Calculated properties

| Crystal | Symmetry | Case | Theory | Remark | ω<sub>max</sub>(Γ) [cm^-1] |
|---|---|---|---|---|---|
| RbNaMgO<sub>2</sub> | C2/c | -1.5% biaxial strain in the (001) plane | r2SCAN+D3(BJ) | without LO-TO splitting | 605 |